Task: estimate the HISS result for N substituting for O near the a-SiO$_2$/a-InGaZnO$_4$ interface (layer: amorphous InGaZnO$_4$, distance from interface 1: 2.5 Å, bonded atoms: 1 Ga + 1 In + 1 Zn) (remark: one site in one model; includes a wider rearrangement of the stack; not converged with the cell's size; the same calculation in HSE06 missed its lab check).
Answer: effective U for charge state +1 -1.20 eV and effective U for charge state 0 0.46 eV

Task: estimate the LAK on r²SCAN geometries result for an O atom (bonded to 2 Ga and 1 Zn; 2.80 Å from the defect) at an O vacancy (charge +2; the missing O was bonded to 2 Ga and 1 Zn; nearest metals Ga at 2.0 Å, Ga at 2.1 Å, Zn at 2.5 Å, Ga at 3.3 Å and Ga at 3.4 Å) in amorphous Ga-Zn oxide (Ga:Zn = 1:1) (remark: such values missed their lab check; a learned potential made the glass).
Answer: C_Q(¹⁷O) 4.08 MHz